- Ti2TaNbGe4As4 (#107): TM density of states within about 0.4 eV of the Fermi energy 0.287 states/eV per atom, ΔE_mix vs. P4mm TiNbGe2As2 and P4mm TiTaGe2As2 -0.338 meV per atom
- Ta3P5 (#63): TM density of states within about 0.4 eV of the Fermi energy 0.538 states/eV per atom
- BaSr2ZrAl2O9 (#164): MS1 density of states within about 0.4 eV of the Fermi energy 0.598 states/eV per atom
- ordered MoS1.75Te0.25 (#160): GFN1-xTB (tight binding) density of states within about 0.4 eV of the Fermi energy 0.741 states/eV per atom
- Mn2Fe2In3Ga (#69): PBEsol (remark: not the ground state) density of states within about 0.4 eV of the Fermi energy 0.823 states/eV per atom, spin polarization near EF -40.80 %, G_VRH 51.46 GPa, polycrystalline Young's modulus (Hill) 131.0 GPa, frequency of the highest optical mode at Γ in the computed cell 264.4 1/cm, largest local spin magnetic moment μ_spin 3.010 μB
- Ba2Sr2Mg4SiGe3 (#107): optB88-vdW density of states within about 0.4 eV of the Fermi energy 0.157 states/eV per atom
- Sc6InBi2S3 (#12), in the Sc6InGa2S3 lattice: PBEsol density of states within about 0.4 eV of the Fermi energy 0.561 states/eV per atom
- In5AlN3P3 (P3m1): LDA density of states within about 0.4 eV of the Fermi energy 0.067 states/eV per atom
- Ta10NiPt (#12): SG4 density of states within about 0.4 eV of the Fermi energy 0.909 states/eV per atom
- La3PSeS (#5): PBEsol density of states within about 0.4 eV of the Fermi energy 0.462 states/eV per atom, frequency of the highest optical mode at Γ in the computed cell 266.8 1/cm, ΔE_mix vs. Immm La3PSe2 and Immm La3PS2 4.797 meV per atom
- ZrTi2O (#74): MS0 (remark: doubtful: the cells may differ in a second way, such as a distortion that only some of them made, so their differences needn't come from the stated change) density of states within about 0.4 eV of the Fermi energy 0.568 states/eV per atom, ΔE_mix vs. R-3c Zr3O and R-3c Ti3O -32.42 meV per atom
- MgGe2 (#166): PBEsol density of states within about 0.4 eV of the Fermi energy 0.266 states/eV per atom
- Zn2HgGe3As6 (#5): HSE06 density of states within about 0.4 eV of the Fermi energy 0.055 states/eV per atom
- CaZn (#221): r2SCAN density of states within about 0.4 eV of the Fermi energy 0.628 states/eV per atom, frequency of the highest optical mode at Γ in the computed cell 179.6 1/cm
- Zr3AgAu5Al3 (Imm2): r2SCAN density of states within about 0.4 eV of the Fermi energy 0.323 states/eV per atom
- Pt4AlGa3Ge4 (#215): PBEsol density of states within about 0.4 eV of the Fermi energy 0.312 states/eV per atom, ΔE_mix vs. F-43m PtAlGe and F-43m PtGaGe 0.179 meV per atom